DFT results

non-crystalline HfO$_2$ with 6.7 surface OH groups per square nanometer, reaction Hf(NO3)4 → Hf(NO3)3* + NO3* at a full inhibitor layer of acetic acid (bound by AcOH + OH* → C2H3O2* + H2O; 6.7 per nm²), 10 Pa gas pressure, 1.19 nm² cell | transition-state theory on optB88-vdW//r2SCAN+rVV10 (remark: not checked against measurements; a higher saddle may lie on the way; a surface atom is drawn up, over an unknown barrier; no saddle was found; one patch of a glass that a learned potential made; the products lie above the transition state; with estimated vibrations) | log10 of forward reaction events per site per second at 250 °C, disregarding the reverse reaction: -7.6
O-precovered W(110) (θ = 0.5 ML, threefold hollows, 2×1 structure), reaction HfCl4 → HfCl3* + Cl* at a full inhibitor layer of butanethiol (bound by BuSH → C4H9S* + ½ H2; 5.3 per nm²), 10 Pa gas pressure, 1.70 nm² cell | transition-state theory on rev-vdW-DF2//r2SCAN+rVV10 (remark: not checked against measurements; from a constrained structure, not a true saddle; the final products' energy is unknown; with estimated vibrations) | log10(net TOF / s⁻¹) at 150 °C, without competing reactions: -55.6 | log10(net TOF / s⁻¹) at 250 °C, without competing reactions: -45.0 | log10(net TOF / s⁻¹) at 350 °C, without competing reactions: -37.8
Cu(111) (clean surface), HfCl4 adsorbed on a full inhibitor layer of p-toluidine (bound by toluidine → C7H8N* + ½ H2; 4.0 per nm²), less one molecule per cell,, 10 Pa gas pressure, 1.48 nm² cell | transition-state theory on r2SCAN+rVV10 (remark: not checked against measurements; it binds more strongly between the inhibitors; with estimated vibrations) | log10 of the equilibrium fractional coverage by the intact molecule at 250 °C, ignoring reactions: -8.2
bare Ru(0001), reaction Ru(tmm)(CO)3 → Ru(tmm)(CO)2* + CO* (Ru(tmm)(CO)3 = tricarbonyl(trimethylenemethane)ruthenium) at a full inhibitor layer of butylsilane (bound by SiH3(nBu) → SiC4H10* + H2; 6.3 per nm²), less one molecule per cell,, 1.57 nm² cell, gas at 10 Pa | transition-state theory on rev-vdW-DF2//r2SCAN+rVV10 (remark: not checked against measurements; a higher saddle may lie on the way; a spectator ligand has slipped on or left its metal; from a constrained structure, not a true saddle; other bonds change too; the inhibitors move aside, over an unknown barrier; the product can fall back, so it assumes a further step that takes 1 s; the reference layer relaxed to a lower form; with estimated vibrations) | log10(net TOF / s⁻¹) at 150 °C, without competing reactions: -41.8 | log10(net TOF / s⁻¹) at 250 °C, without competing reactions: -36.5 | log10(net TOF / s⁻¹) at 350 °C, without competing reactions: -32.9
bare TiN(100), reaction Ru(cymene)(chd) → Ru(chd)* + cymene* (Ru(cymene)(chd) = (1,3-cyclohexadiene)(p-cymene)ruthenium) at a full inhibitor layer of acetylacetone (enol) (bound by Hacac → C5H7O2* + ½ H2; 3.4 per nm²), 1.78 nm² cell, gas at 10 Pa | transition-state theory on optB88-vdW//r2SCAN+rVV10 (remark: not checked against measurements; a structure isn't fully relaxed; a surface atom is drawn up, over an unknown barrier; from a constrained structure, not a true saddle; its electronic state is in doubt; the top may be a constrained point on the way into the layer; with estimated vibrations) | log10 k$_{fwd}$ (k$_{fwd}$ in s⁻¹, adsorbed reactant) at 250 °C: -59.1
non-crystalline SiO$_2$ with 4.1 surface OH groups per square nanometer, reaction O-[C3H9Si]* + Cu(dmap)2 → O-Cu(dmap)* + [C3H9Si]dmap (Cu(dmap)2 = bis(1-dimethylamino-2-propoxo)copper) at a full inhibitor layer of (dimethylamino)trimethylsilane (bound by SiMe3(NMe2) + H* → SiC3H9* + C2H7N; 2.8 per nm²), less one molecule per cell,, 10 Pa gas pressure, 1.45 nm² cell | transition-state theory on r2SCAN+rVV10 (remark: not checked against measurements; an unconfirmed saddle; one patch of a glass that a learned potential made; the slab has a lower form; with estimated vibrations) | log10(ν / s⁻¹) of the reaction out of the adsorbed state at 250 °C: 11.9 | log10 k$_{fwd}$ (k$_{fwd}$ in s⁻¹, adsorbed reactant) at 250 °C: -8.4